Computed values

| Crystal | Case | Functional | Remark | Result |
|---|---|---|---|---|
| Ru at the coincidence interface of Ir(111) with N-terminated TiN(111) | one solute atom per 1.02 nm², matched at 16:13 surface cells, rotated by 13.9°, TiN strained by 0.8% and 0.8% | DFT-r2SCAN | not checked against measurements; an idealized interface, with no sites tried inside the TiN | ΔE_seg (free surface) for a solute moving from a bulk Ir substitutional site onto the TiN fracture surface, negative if bound 1.26 eV |
| Sn at the fcc Ir Σ9 (114)[1-10] symmetric tilt GB | one solute atom per 1.25 nm² | DFT-r2SCAN | not checked against measurements; the parted cell's thin grains changed as it relaxed | segregation energy to the free surface, referenced to a substitutional solute in bulk Ir, without solute migration to another surface site after cleavage (negative favours segregation) -2.55 eV |